DFT results

hexagonal gallium nitride, (11-20)-plane biaxial strain: +3%; DFT-PBEsol; long-wavelength refractive index (mean over directions) 2.498; vs observed: unstrained GaN (wurtzite, P63mc): refractive index = 2.5 (298 K, near band gap energy)
LuO6Sc3 (space group R-3, No. 148); DFT-PBEsol; long-wavelength refractive index (mean over directions) 2.114; birefringence (extraordinary less ordinary index) -0.138
Ca2LaO6Ta (space group R-3, No. 148); DFT-PBEsol; long-wavelength refractive index (mean over directions) 2.106; birefringence (extraordinary less ordinary index) -0.004
Al5As4P (space group I-4, No. 82); DFT-PBEsol; long-wavelength refractive index (mean over directions) 3.044
gallium oxide (space group Pnma, No. 62), in the unit cell of Sc2O3; DFT-PBEsol (remark: doubtful); long-wavelength refractive index (mean over directions) 2.248; vs observed: unstrained Ga2O3 (β, C2/m): refractive index = 1.95 (at 589 nm)
potassium metaarsenate (space group R-3, No. 148); DFT-PBEsol; long-wavelength refractive index (mean over directions) 1.833; birefringence (extraordinary less ordinary index) -0.195
HfN2Zn (space group I-42d, No. 122); DFT-PBEsol; long-wavelength refractive index (mean over directions) 2.632; birefringence (extraordinary less ordinary index) 0.061
LiBTiO4 (space group I-4); DFT-PBEsol; long-wavelength refractive index (mean over directions) 1.895; birefringence (extraordinary less ordinary index) -0.022
scandium aluminate (space group R3c, No. 161); DFT-PBEsol; long-wavelength refractive index (mean over directions) 2.057; birefringence (extraordinary less ordinary index) -0.063
Mg2Cd2SeTe3 (space group Fmm2); DFT-PBEsol; long-wavelength refractive index (mean over directions) 2.607
O6SeSnZn (space group P312, No. 149), in the unit cell of CdSnSeO6; DFT (r2SCAN) (remark: doubtful: two programs disagree under PBEsol); long-wavelength refractive index (mean over directions) 2.063
CdMg2O4Zn (space group R-3m, No. 166); DFT-PBEsol; long-wavelength refractive index (mean over directions) 2.100
IKMgTe (space group P3m1, No. 156); DFT-PBEsol; long-wavelength refractive index (mean over directions) 2.051; birefringence (extraordinary less ordinary index) -0.104
Sc2O3 (space group C2/m), on the lattice of Ga2O3; DFT (r2SCAN); long-wavelength refractive index (mean over directions) 2.115; vs observed: unstrained Sc2O3 (cubic, Ia-3): refractive index = 1.9943 (at 589 nm)
CaSe3Sn2 (space group Immm, No. 71), applied [001]–[010] shear of +2.25%; r2SCAN+D3(BJ) (remark: doubtful); long-wavelength refractive index (mean over directions) 3.974
GaIn3Mg2O8 (space group R-3m, No. 166); DFT-PBEsol; long-wavelength refractive index (mean over directions) 2.002
AlCdGaNa2Se8Zn3 (space group P1, No. 1), in the unit cell of Na2CdZn3AlGaS8; DFT (r2SCAN); long-wavelength refractive index (mean over directions) 2.365
Sr4PBiO (space group I4mm); DFT (LDA) (remark: doubtful); long-wavelength refractive index (mean over directions) 3.073
MgSrTe2 (space group R-3m, No. 166); DFT-PBEsol; long-wavelength refractive index (mean over directions) 2.725; birefringence (extraordinary less ordinary index) 0.029
CdMgS2 (space group I-42d, No. 122); DFT-PBEsol; long-wavelength refractive index (mean over directions) 2.238; birefringence (extraordinary less ordinary index) 0.002
Al2InN4Sc (space group P-4m2, No. 115); DFT-PBEsol; long-wavelength refractive index (mean over directions) 2.445; birefringence (extraordinary less ordinary index) 0.034
MgZnSe2 (space group R3m); DFT-PBEsol; long-wavelength refractive index (mean over directions) 2.451
LuTi2TaO8 (space group I-4m2); DFT-PBEsol; long-wavelength refractive index (mean over directions) 2.297; birefringence (extraordinary less ordinary index) 0.216
AlPS2Se2 (space group P1, No. 1); DFT-PBEsol; long-wavelength refractive index (mean over directions) 2.517
Ba2F2S (space group P-3m1, No. 164); DFT-PBEsol; long-wavelength refractive index (mean over directions) 1.852; birefringence (extraordinary less ordinary index) -0.066
Ca4GeTe5 (space group I4, No. 79); DFT-PBEsol; long-wavelength refractive index (mean over directions) 3.000
LiMgNaS2 (space group P3m1, No. 156); DFT-PBEsol; long-wavelength refractive index (mean over directions) 2.011; birefringence (extraordinary less ordinary index) 0.007
AuBa2ClO2 (space group R-3m, No. 166); DFT-PBEsol; long-wavelength refractive index (mean over directions) 1.946; birefringence (extraordinary less ordinary index) -0.016
magnesium metavanadate (space group C2/m, No. 12), (001)-plane biaxial strain: -0.8%; DFT-PBEsol; long-wavelength refractive index (mean over directions) 2.030
Ca2F2Se (space group I4/mmm, No. 139); DFT-PBEsol; long-wavelength refractive index (mean over directions) 2.116; birefringence (extraordinary less ordinary index) -0.303
Ca5Se4Te (space group I4/m, No. 87); DFT-PBEsol; long-wavelength refractive index (mean over directions) 2.464; birefringence (extraordinary less ordinary index) -0.001
KLaSe2 (space group P-3m1, No. 164); DFT-PBEsol; long-wavelength refractive index (mean over directions) 2.310; birefringence (extraordinary less ordinary index) -0.347